Calculated properties

## Y2FeC2 (C2/m), (001) surface, 5.6 Å film
HSE results
electronic DOS in a window of about ±0.2 eV centered on the Fermi energy: 0.326 states/eV per atom
spin polarisation of the electronic states near the Fermi level: 53.15 %
maximum local spin moment: 2.109 Bohr magnetons

## TiSn₃S₈ (P3m1, No. 156), neutral vacancy on the S sublattice (VS) (site 1 of 8), 48-atom supercell
rVV10 results
remark: doubtful: the moment doesn't fit the electron count, so bands are partly filled on this k-mesh
total spin moment per cell: 1.778 Bohr magnetons
maximum local spin moment: 0.467 Bohr magnetons